- B4Ir3Pt3Sr2 (P6/mmm, No. 191): r2SCAN meta-GGA shear modulus 102 GPa, Young's modulus 263 GPa
- Ca4Pt3Rh5 (R-3m, No. 166): DFT (PBE) magnetic moment 0.00 μB per atom
- rubidium cyanate (RbOCN) (Pbcm, No. 57): r2SCAN+rVV10 volume 17.6 Å³ per atom
- Ca(H2PO4)2·H2O (P-1, No. 2): r2SCAN+rVV10 magnetic moment 0.00 μB per atom
- UNi2H6 (P6/mmm), no spin: r2SCAN meta-GGA formation energy -0.17 eV per atom
- Cs2O6PbTe (Fm-3m, No. 225): r2SCAN+rVV10 magnetic moment 0.00 μB per atom
- CsKPd (P6_3/mmc, No. 194): HSE06 hybrid DFT calculated least direct gap 0.75 eV
- Ge2SeS (P21/m): DD-RSH-CAM with spin-orbit coupling calculated excess of the least direct gap over the band gap by DD-RSH-CAM 0.04 eV